MgSiO3 [Pbcn], +2.4% biaxial strain in the (001) plane, other dimensions held by LDA → mean electron mass 0.43 electron masses
GeRu2Si [P4/mmm] by r²SCAN (remark: doubtful) → mean Fermi velocity 8.200 10⁵ m/s
N2NbTi [C2/m], -2% (001) biaxial strain by MACE-MPA-0 (machine-learned potential) → volume 10 Å³ per atom
Al [Im-3m] by r²SCAN (remark: doubtful: the cell is unstable against strain in DFT) → elastic constant C11 59.75 GPa, elastic constant C12 96.43 GPa, elastic constant C44 57.86 GPa